Calculated properties

Task: estimate the r²SCAN+rVV10 result for the antipolar Pbca phase of Hf0.5Zr0.5O2 with 6.25% Si substitution on the cation sublattice (lattice-matched to the polar phase's (001) plane under -1% biaxial strain, own minimum-energy orientation, cation disorder from a single Hf15Zr15Si2O64 SQS).
Answer: effective coordination number of Si 4.6, mean bond length of Si 1.763 Å, effective coordination number of Hf 6.8, mean bond length of Hf 2.133 Å, effective coordination number of Zr 6.7 and mean bond length of Zr 2.145 Å